Computed values

1. Ga2Al10SiAs5Sb6 in Cm, far pair: r²SCAN (remark: doubtful: the reference from which the result counts may be unsound) E(pair) − E(isolated defects) 0.146 eV